{"compound": "(10-10) surface of α-quartz SiO₂ bearing 7.6 vicinal silanols per nm²", "system": "band of the Si-O stretch of OH bonded to Si (mixed with the motion of the slab's own bonds; bend of OH bonded to Si; the 2nd highest in wavenumber of 3 such; 2 modes per cell) at the reacting site after the step O-H* + HfCl4 → O-HfCl3* + HCl, cell area 1.3 nm²", "method": "rev-vdW-DF2", "remark": "the product may have lower forms", "mean length of the stretching bonds [Å]": 1.645}